DFT results

Within PET-OMat-S (machine-learned potential), As$_{2}$Ga$_{8}$P$_{5}$Sb (R3m, #160) is found to have a ΔE$_{f}$ of -0.3 eV per atom.
PdNiGe$_{2}$ (palladium nickel germanide) (P2$_{1}$/m, #11) was studied in r2SCAN+rVV10 (remark: doubtful: it includes the strain energy of another functional's geometry), where its ΔE$_{f}$ equals -0.3 eV per atom.
Within PET-OMat-S (machine-learned potential), Cd$_{2}$SSe (P3m1, #156) is found to have a ΔE$_{f}$ of -0.6 eV per atom.
Within LDA, LaTi2SbO6 (Cm) (remark: doubtful: it includes the strain energy of another functional's geometry) is found to have a ΔE$_{f}$ of -2.9 eV per atom.
ClHg$_{2}$P (R3m, #160) was studied in LDA, where its ΔE$_{f}$ equals -0.2 eV per atom.
Within SCAN, TiMoN$_{2}$ (titanium molybdenum nitride) (P$\bar{6}$m2, #187) is found to have a ΔE$_{f}$ of -1.1 eV per atom.
intermetallic LuPtBi (P$\bar{4}$3m, #215) was studied in PET-OMAD-S (machine-learned potential), where its ΔE$_{f}$ equals -0.8 eV per atom.
Within WC, Li$_{2}$NbO$_{6}$Sb (R$\bar{3}$, #148) (remark: doubtful: it includes the strain energy of another functional's geometry) is found to have a ΔE$_{f}$ of -2.2 eV per atom.
intermetallic CoAgCu$_{2}$ (C2/m, #12) was studied in LDA (remark: doubtful: it includes the strain energy of another functional's geometry), where its ΔE$_{f}$ equals 0.3 eV per atom.
VMoCo$_{2}$Si$_{2}$ (vanadium molybdenum cobalt silicide) (P$\bar{4}$m2, #115) was studied in GGA-PBE, where its ΔE$_{f}$ equals -0.4 eV per atom.
AsCuSe$_{2}$ (R3m, #160) was studied in GGA-PBEsol (remark: doubtful: it includes the strain energy of another functional's geometry), where its ΔE$_{f}$ equals 0.0 eV per atom. Experiment gives AsCuSe2 (phase not stated) a formation enthalpy of -73.8 kJ/mol (298 K, EMF).
PbSi3C2Ge2 (Cm) was studied in PET-MAD-S 1.6 (machine-learned potential), where its ΔE$_{f}$ equals 0.3 eV per atom.
ilmenite-type MnGeO3 (R-3) was studied in LDA (remark: doubtful: it includes the strain energy of another functional's geometry), where its ΔE$_{f}$ equals -1.8 eV per atom.
CuAlBr$_{4}$ (copper aluminum bromide) (C2/m, #12) was studied in PBE+D3(BJ), where its ΔE$_{f}$ equals -0.9 eV per atom.
Within TPSS, SrTi$_{2}$SnO$_{6}$ (strontium titanium tin oxide) (P4/mmm, #123) (remark: doubtful: it includes the strain energy of another functional's geometry) is found to have a ΔE$_{f}$ of -2.8 eV per atom.
TiNbNi3Al3 (R3m) was studied in PW91 (remark: doubtful: it includes the strain energy of another functional's geometry), where its ΔE$_{f}$ equals -0.4 eV per atom.
Ta2O5 (Cmmm) (started as P2/m) was studied in LDA, where its ΔE$_{f}$ equals -3.2 eV per atom. When Ta2O5 (phase not stated) is measured, the formation enthalpy is -486 kcal/mol, or -3.011 eV/atom (298 K).
Within GGA-PBE, MgCdSe$_{2}$ (magnesium cadmium selenide) (P6$_{3}$mc, #186) is found to have a ΔE$_{f}$ of -0.9 eV per atom.
AlIn$_{2}$NSb$_{2}$ (P3m1, #156) was studied in MACE-MPA-0 (machine-learned potential), where its ΔE$_{f}$ equals 0.0 eV per atom.
Zr$_{2}$NbN$_{3}$ (zirconium niobium nitride) (Cmmm, #65) was studied in TPSS (remark: doubtful: it includes the strain energy of another functional's geometry), where its ΔE$_{f}$ equals -1.6 eV per atom.
Within r²SCAN, MgCdC$_{12}$ (magnesium cadmium carbide) (P6/mmm, #191) (remark: doubtful: it includes the strain energy of another functional's geometry) is found to have a ΔE$_{f}$ of 0.1 eV per atom.
CdO$_{4}$S (Cmcm, #63) was studied in SevenNet-0 (machine-learned potential), where its ΔE$_{f}$ equals -1.4 eV per atom. Experimentally, CdO4S (Pmn21) has a formation enthalpy of -933.4 kJ/mol (single crystal, 298 K).
BGaIn$_{2}$N$_{4}$ (Cm, #8) was studied in LDA (remark: doubtful: it includes the strain energy of another functional's geometry), where its ΔE$_{f}$ equals -0.4 eV per atom.
Within PET-OMat-S (machine-learned potential), CGePb$_{2}$ (P3m1, #156) is found to have a ΔE$_{f}$ of 1.0 eV per atom.